amorphous SiO₂ with 4.1 OH/nm², band of the Si-O stretch of O bonded to Ru and Si (one mode per cell) at the reacting site before the step O-H* + O-Ru(C5H5)* → (O)2Ru* + CpH (earlier: RuCp2 binds at O-H and loses Cp as CpH), 1.5 nm² per periodic cell
functional: rev-vdW-DF2
remark: such values missed their lab check in r2SCAN+rVV10; one small patch, and a learned potential made the glass
band position (harmonic approximation): 1054 cm⁻¹